First-principles data

r²SCAN gives tetragonal ZrNi2Ga5 (I4/mmm) a number of electrons in occupied 4d states per Zr atom of 3.4, a centre of gravity of the occupied Zr 4d states with respect to the Fermi energy of -2.58 eV, a number of electrons in occupied 3d states per Ni atom of 8.9, a centre of gravity of the occupied Ni 3d states with respect to the Fermi energy of -2.22 eV, a number of electrons in occupied 4s states per Ga atom of 1.1 and a centre of gravity of the occupied Ga 4s states with respect to the Fermi energy of -7.10 eV.

r2SCAN+rVV10 gives trigonal Ni2SeS3 (P-3m1) a closest Ni–S contact distance of 2.24 Å and a closest Ni–Se contact distance of 2.39 Å.

r²SCAN predicts that orthorhombic Y3Rh4P4 (Immm) has a PDOS(E_F) of yttrium 4d orbitals per eV per atom of Y of 0.31, a PDOS(E_F) of rhodium 4d orbitals per eV per atom of Rh of 0.48 and a PDOS(E_F) of phosphorus 3p orbitals per eV per atom of P of 0.24.

r²SCAN predicts that LaRh3Al2 (P6/mmm) (remark: metallic, and in good metals electrons carry most of the heat) has a K/G of 1.98, a longitudinal wave velocity of 5.54 km s⁻¹, a v_t of 3.04 km s⁻¹, an average acoustic velocity of 3.39 km s⁻¹, a Debye temperature (Θ_D) of 389 K and a minimum phonon thermal conductivity of 0.96 W/(m K).

r2SCAN+U predicts that trigonal PbCdMnF6 (P-31c) has a number of electrons in occupied 3d states per Mn atom of 5.1, a band center ε_3d − E_VBM of occupied Mn states of -1.87 eV, a number of electrons in occupied 2p states per F atom of 5.7 and a band center ε_2p − E_VBM of occupied F states of -4.25 eV.

HSE predicts that trigonal CsKCd2P2 (P-3m1) has a computed minimum direct energy gap of 1.09 eV and a bandgap calculated with spin–orbit coupling (SOC) of 1.07 eV.

r2SCAN+U gives rhombohedral Y2MnSnO6 (R3) a mean Bader effective charge Q_B of Y of 2.24 e, a mean Bader effective charge Q_B of Mn of 1.52 e, a mean Bader effective charge Q_B of Sn of 2.50 e and a mean Bader effective charge Q_B of O of -1.42 e.

HSE gives rhombohedral CsTmS2 (R-3m) (remark: 4f levels left out) a computed minimum direct energy gap of 3.72 eV.

r2SCAN+rVV10 gives triclinic C18H20Au2N8 (P-1) a CB effective mass m_e* at 8° from the a* direction of 2.0 m_e and an effective electron mass along a direction 6° from [010] of 4.7 m_e.

r²SCAN gives trigonal Ca6IrAu (P-31c) an ε″ (interband, 3 eV) of 3.9 and an ε″ (interband, 5 eV) of 2.9.

r²SCAN gives hexagonal Sc6RuSb2 (P-62m) a small-sphere absorption in water over the 400–700 nm range of 14 μm²/μm³ and a small-sphere absorption in water over the 700–1350 nm range of 7.0 μm²/μm³.

r2SCAN+U predicts that Rb2CrO3 (C2/c) has an E above hull of 12 meV atom⁻¹ and a D_calc of 4.41 g cm⁻³.